| Compound | Space group | Case | Method | Remark | Isotropic part of the ²⁹Si hyperfine tensor [MHz] | Anisotropic part b of the silicon-29 hyperfine interaction (where A∥ = a + 2b) [MHz] |
|---|---|---|---|---|---|---|
| diamond cubic elemental silicon | Fd-3m | point defect Si<sub>i</sub>, charge -1, spin 1/2, about C2v symmetry, nucleus: Si with 4 Si at 2.35 to 2.37 Å, 2.95 Å from the atom with the most spin, mean of 4 alike | DD-PBE0 on HSE06 geometries | probably depends on the cell's size; sensitive to the k-mesh; the isotropic part lacks core polarization | -86.9 | -2.04 |
| β-carborundum | - | point defect C<sub>i</sub>, 3C polytype, charge +1, spin 1/2, about D2 symmetry, nucleus: Si with 4 C at 1.87 to 1.90 Å, 3.08 Å from the atom with the most spin, mean of 4 alike | r2SCAN on HSE06 geometries | the isotropic part lacks core polarization | -4.08 | -0.42 |
| α-quartz silicon(IV) oxide | - | point defect C<sub>Si</sub>, charge +1, spin 1/2, about C1 symmetry, nucleus: Si with 4 O at 1.61 to 1.62 Å, 4.18 Å from the atom with the most spin | PBEsol on HSE06 geometries | the isotropic part lacks core polarization | 1.59 | -0.17 |
| beta-trisilicon tetranitride | P6<sub>3</sub>/m | B<sub>Si</sub>-O<sub>N</sub> associate, charge -1, spin 1/2, on the N site with 3 Si at a mean 1.74 Å, about C1 symmetry, nucleus: Si with 4 N at 1.71 to 1.74 Å, 4.56 Å from the atom with the most spin | DD-PBE0 on HSE06 geometries | this charge is never the stable one; the isotropic part lacks core polarization | -43.9 | -2.30 |
| sinoite (disilicon dinitride oxide) | - | point defect v<sub>N</sub>, charge -2, spin 1/2, about C1 symmetry, nucleus: Si with 1 O at 1.68 Å, 2 N at 1.78 to 1.82 Å and 1 Si at 2.36 Å, 2.36 Å from the atom with the most spin | HSE06 | the isotropic part lacks core polarization | -31.0 | -9.22 |